Simulation summary

Calculations on PtIr2OsP4Te4 in No. 1 with DFT-HSE06 yield a calculated least direct gap of 1.73 eV, a density of 10.51 g/cm³ and an energy above competing phases of 74 meV/atom.

With r²SCAN+DMFT at 600 K with U = 7.6 eV, J = 1.3 eV and a fixed double counting, we obtain for DyMnNi4 in No. 216 (u: 7.6, j: 1.3, double counting: fixed, bands: r2scan, kelvin: 600) a resistivity's change with a tenth of the assumed scattering rate of 67 %.

With DFT-r2SCAN, we obtain for HfSnO4(010) in No. 13 a surface energy of 1.5 J/m².

Calculations on YWN3 in No. 62 (temperature: 300) with Boltzmann equation in PET-MAD, on a structure that the potential relaxed and DFT didn't yield a share of the lattice thermal conductivity that is tunnelling between modes at 300 K by the Boltzmann equation in a learned potential of 5.59 %, a share of the heat-carrying phonons' scattering that is by four-phonon collisions at 300 K by the Boltzmann equation in a learned potential of 8.8 %, a free path beyond which half of the heat is carried at 300 K by the Boltzmann equation in a learned potential of 50.9 nm, a lattice thermal conductivity along a at 300 K by the Boltzmann equation in a learned potential of 5.05 W/(m K), a lattice thermal conductivity along b at 300 K by the Boltzmann equation in a learned potential of 6.63 W/(m K) and a lattice thermal conductivity along c at 300 K by the Boltzmann equation in a learned potential of 3.06 W/(m K).

With DFT-HSE06, we obtain for K2AsP in P212121 a net moment of 0.0 μB per atom.

With DFT-r2SCAN, we obtain for InSbO4 in No. 109 an energy of formation of -1.7 eV per atom.

Calculations on Cd4Se3S in Pmn21 with HSEsol yield an electronic permittivity of 5.89, a lowest optical vibration at Γ of 36 cm⁻¹ and a highest vibration at Γ, with the longitudinal shift of 289 cm⁻¹.

With r²SCAN+rVV10, we obtain for the (110) surface of LaSnS in P4/nmm a surface energy of 0.8 J/m².